crystal & space group & case & theory & remark & result \\
\hline
HgSbTeI(010) slab & Cm, No. 8 & film thickness 10.6 Å & HSE06 & - & calculated band gap 1.38 eV \\
Au2Ga2Sb(0001) slab & P63/mmc, No. 194 & film thickness 6.4 Å & r²SCAN+SOC & - & density of states within about 0.2 eV of the Fermi level 0.364 states/eV per atom \\
AgInGa5 & P4/mmm, No. 123 & Pd at the Ag position, sublattice concentration 1/8 & r2SCAN & - & density of states within about 0.4 eV of the Fermi level 0.329 states/eV per atom \\
BaSrPt2Ga2(11-20) slab & P-3m1, No. 164 & film thickness 10.9 Å & r²SCAN+SOC & doubtful: it includes the strain energy of another functional's geometry & surface energy 0.87 J/m² \\
SrPtAs & - & (11-20)-oriented slab, thickness ≈ 11 Å, indices referred to the ordered cell, Na substituted for the outermost Sr & MS1 & - & density of states within about 0.2 eV of the Fermi level 0.535 states/eV per atom \\
SrCu2O3 & Cmmm, No. 65 & Rb at the Sr position, sublattice concentration 1/6 & PBEsol & - & density of states within about 0.4 eV of the Fermi level 0.297 states/eV per atom \\
rubidium tin trichloride & R-3, No. 148 & neutral missing Rb atom, supercell size: 30 atoms, reference: pure elements & vdW-DF2 & doubtful: it includes the strain energy of another functional's geometry & defect formation energy 4.61 eV \\
Pd6HfGe4 & P-6m2 & - & rMS-RPBEl & doubtful: it includes the strain energy of another functional's geometry & energy of formation -0.61 eV per atom \\
Mo4SSe2Te5 & P3m1, No. 156 & neutral missing Se atom (site 2 of 2), 36 atoms per supercell & HSE06 & - & calculated gap between filled and empty levels 0.000 eV \\
A15 Nb3Sn & Pm-3n & Sb substituting for Nb, 1 in 24 & r²SCAN+SOC & doubtful: it includes the strain energy of another functional's geometry & substitution energy 0.45 eV \\
Cu2GaAlTe4 & I-42m & - & r2SCAN & - & lattice constant a 6.010 Å; lattice constant c 12.11 Å \\
SrAu4Sn & F-43m, No. 216 & Li at the Au position, sublattice concentration 1/16 & HISS & - & calculated gap between filled and empty levels 0.000 eV \\